DFT results

Formula; Symmetry; System; Method; Formation energy [eV/atom]; experiment
AlP; Pbca; -; r²SCAN; -0.7; AlP (zinc blende, F-43m): formation enthalpy = -167 kJ/mol (298 K)
TiFeGe; Pnma; no spin; r²SCAN; -0.4; -
barium iridium aluminum silicide (BaIrAl4Si2); P4/mmm; -; r²SCAN; -0.6; -
intermetallic Ti5Ga2; P2_1/m; -; PBEsol; -0.4; -